When a Nb_Zn center in ZnGeO3 ilmenite (site fraction 1/8) is calculated with PBEsol (remark: doubtful: the moment doesn't fit the electron count, so bands are partly filled on this k-mesh), the calculated largest energy gap near the Fermi level is 2.277 eV and the calculated energy separation between the highest filled and lowest empty states is 0.000 eV. We ran SOGGA11 on a Ni_Pt center (7-fold site) in Nb4Pt5Sn5 [P1, No. 1] (site fraction 1/10) and found that its calculated largest energy gap near the Fermi level is 0.844 eV and its calculated energy separation between the highest filled and lowest empty states is 0.844 eV. When a Te_S× center in Hf3S2Se2Te2 [C2, No. 5] (calculated in a cell of 27 atoms) is calculated with HSE03, the calculated largest energy gap near the Fermi level is 0.468 eV and the calculated energy separation between the highest filled and lowest empty states is 0.468 eV. When a Ge_S center in tungstenite (WS2) [P6_3/mmc, No. 194] (site fraction 1/16) is calculated with DD-r²SCANH, the calculated largest energy gap near the Fermi level is 0.708 eV. In experiments on undoped WS2 (2H, P63/mmc), the band gap is 1.3 eV (bulk). We ran HSE06 on a B_Si center in gittinsite (CaZrSi2O7) (site fraction 1/6) and found that its calculated largest energy gap near the Fermi level is 3.947 eV, its calculated energy separation between the highest filled and lowest empty states is 2.248 eV, its total spin magnetic moment of the cell is 1 μ_B and its maximum site-projected spin moment is 0.682 μ_B. When In2AlP2As [Cm, No. 8] is calculated with GW (G0W0@PBE), the calculated largest energy gap near the Fermi level is 1.428 eV and the calculated energy separation between the highest filled and lowest empty states is 1.428 eV. When a neutral K-on-Sn antisite (6-fold site) in KNaSn2Cl6 [R3] (30-atom cell) is calculated with HSE06, the calculated largest energy gap near the Fermi level is 2.612 eV and the calculated energy separation between the highest filled and lowest empty states is 0.000 eV. When Br substituting for Se (site 3 of 5) in Hf2Sn2S3Se5 [P3m1] (1 in 15) is calculated with DD-PBE0 (remark: doubtful), the calculated largest energy gap near the Fermi level is 0.604 eV, the total spin magnetic moment of the cell is 0.500 μ_B and the maximum site-projected spin moment is 0.106 μ_B. When a Mg_In center in CaInGaF6 [P312, No. 149] (doped with 25% magnesium) is calculated with HSE06, the calculated largest energy gap near the Fermi level is 2.384 eV, the calculated energy separation between the highest filled and lowest empty states is 0.984 eV and the total spin magnetic moment of the cell is 1 μ_B. When Sn2Ge3SiN8 [R3m] is calculated with HISS, the calculated largest energy gap near the Fermi level is 3.471 eV and the calculated energy separation between the highest filled and lowest empty states is 3.471 eV. We ran HSE06 on CaMg3O4 [Cmmm, No. 65] and found that its calculated largest energy gap near the Fermi level is 5.826 eV and its calculated energy separation between the highest filled and lowest empty states is 5.826 eV. When an Ag_Fe center in LiFeMoO4Cl [P2_1/m, No. 11] (site fraction 1/4) is calculated with HSE06 (remark: doubtful), the calculated largest energy gap near the Fermi level is 1.632 eV. When Rb2AsOF5 [I4mm] is calculated with HSEsol, the calculated largest energy gap near the Fermi level is 5.484 eV and the calculated energy separation between the highest filled and lowest empty states is 5.484 eV. When a neutral O vacancy (site 1 of 3) in SrCaHf2O6 [Imm2] (30-atom cell) is calculated with DD-r²SCANH, the calculated largest energy gap near the Fermi level is 3.607 eV and the calculated energy separation between the highest filled and lowest empty states is 2.561 eV. When a Se_I center in Sr2ZnO2I2 [C2/m, No. 12] (site fraction 1/12) is calculated with HSE06, the calculated largest energy gap near the Fermi level is 2.845 eV, the calculated energy separation between the highest filled and lowest empty states is 1.209 eV, the total spin magnetic moment of the cell is 1 μ_B and the maximum site-projected spin moment is 0.586 μ_B. When ordered Sn0.125Ge0.875Se [Pm, No. 6] is calculated with optB88-vdW, the calculated largest energy gap near the Fermi level is 0.903 eV and the calculated energy separation between the highest filled and lowest empty states is 0.903 eV.